{"compound": "C1 Si1", "space_group": "P6₃mc", "system": "Si_C at the C core of the basal-plane 90° Shockley partial dislocation, 4H polytype, Burgers vector 1/3⟨1-100⟩, line along ⟨11-20⟩, glide plane (0001), core structure: glide set, with the double-period reconstruction, one defect per 12.3 Å of line", "method": "r2SCAN meta-GGA", "remark": "not checked against measurements", "charge transition level ε(+1/0) at the dislocation core, relative to the bulk VBM [eV]": 0.52, "Fermi level above the bulk VBM at which the defect in the bulk changes between charge states +1 and 0 [eV]": 0.07}